Simulation summary

crystal, system, method, remark, stable defect charge q over the entire band gap of bixbyite-type In2O3 [e]
O vacancy decorated with 2 F atoms close to the a-Al2O3/bixbyite-In2O3(001) interface, "in the amorphous Al2O3, 1.2 Å away from interface 1", DFT (r2SCAN), one site in one model; shallow levels aren't counted, 0.00